Au₂MgSm (Fm-3m, no. 225), ion: H, by: interstitial / the learned potential PET-OMat (on structures that it relaxed and DFT didn't) / H interstitial migration barrier (MLIP) 0.09 eV / energy barrier for interstitial hydrogen migration in three dimensions from a machine-learned interatomic potential 0.09 eV
diamond (111) terminated with ⅓ ML each of F, H and OLi under +3% strain / PBEsol / grafting energy E_graft 0.446 eV per site
ZrHfSe (P4/nmm, no. 129) / r²SCAN+rVV10 / crystallographic density D_x 9.28 g/cm³ / atomisation energy per atom 6.02 eV atom⁻¹ / Fermi-level density of states 0.501 per eV per atom
TlICl (I4/mmm, no. 139) / r²SCAN+rVV10 / volume 36 Å^3/atom
InPbF₇ (P2₁/c, no. 14) / r²SCAN+rVV10 / m_e* 0.51 m_0
Ga₄SbAs₃ (Pmn2₁, no. 31) / HSE06 / calculated VBM–CBM gap 1.1 eV [expt.: GaAs0.75Sb0.25 (alloy, F-43m): band gap 1.08 eV (film, 300 K, photoemission)]
Cu₂BaS₂ (C2/m, no. 12) / r2SCAN / crystallographic density D_x 5.35 g/cm³ / formation energy ΔE_cp relative to the most competing phases 19 meV per atom / atomisation energy per atom 4.25 eV atom⁻¹
Hf2CS2 (R3m), no spin / r²SCAN+rVV10 / volume 18 Å^3/atom
Al₃AuRu₂ (P-3m1, no. 164) / r2SCAN / volume 14 Å^3/atom
iPrBCl₂ at 100 °C / B3LYP-D3(BJ) saddle energies with OrbMol vibrations in transition-state theory / common logarithm of the selectivity for the oxide surface -5.30
aluminum arsenate (I4₁md, no. 109) / r2SCAN / crystallographic density D_x 5.12 g/cm³ / atomisation energy per atom 5.12 eV atom⁻¹ [expt.: AlAsO4 (P3121): density 3.25 g/cm³]
Ti₃HfNd₄O₁₄ (R-3m, no. 166) / r2SCAN / crystallographic density D_x 6.61 g/cm³
InPbCl₇ (C2/m, no. 12), (021) face / r²SCAN+rVV10 / surface energy per unit area 0.1 J/m^2
Li5AgO3 (C2/m) / r2SCAN / crystallographic density D_x 3.61 g/cm³ / formation energy ΔE_cp relative to the most competing phases 35 meV per atom / atomisation energy per atom 3.80 eV atom⁻¹
TiThSb (I4/mmm, no. 139) / r²SCAN+rVV10 / max. atomic moment 1.32 μB / net magnetization 0.00 T / magnitude of the spin polarization at the Fermi level 0.0 % / FM stabilisation energy against the most favourable competing order -63 meV per magnetic atom
ZnNiF6 (R-3) / DD-RSH-CAM / calculated E_g (DD-RSH-CAM) 6.25 eV
OsYSi (P-62m, no. 189) / r2SCAN / crystallographic density D_x 9.71 g/cm³ / formation energy ΔE_cp relative to the most competing phases 96 meV per atom / atomisation energy per atom 6.28 eV atom⁻¹ / Fermi-level density of states 0.29 per eV per atom
Nb2OsB2 (P4/mnc) / r2SCAN / formation enthalpy -0.7 eV atom⁻¹
Ba3SnO (Imma) / r²SCAN+rVV10 / net magnetization 0.0 μB per atom
PbBi2O6 (P-31m) / r2SCAN / volume 16 Å^3/atom
NiO/MgO/MgO/Ag(100) under 2% compressive strain / VASP (PBE+U) / φ 3.66 eV / ΔE_ordering 55.4 meV / film stress–thickness product -5.89 N/m / W_sep 0.343 J/m^2
dilute Hf in Cu (400 °C, −0.5 GPa) / VASP (PBE) (remark: positive pressure is hydrostatic tension) / migration barrier for solute–vacancy exchange 0.309 eV / relaxation volume V_rel of the solute atom 11.5 Å3 / ν_0 3.58 THz / log₁₀ solute diffusivity (cm²/s) -13.90
HfO2: the (−111) surface of monoclinic HfO2 with 2 F and 2 H added, and 1 O removed, structure 44a485 / r2SCAN / relative energy (starting structure = 0) -3.19 eV
ScBe3AlC3 (R3m) / r2SCAN / formation enthalpy -0.4 eV atom⁻¹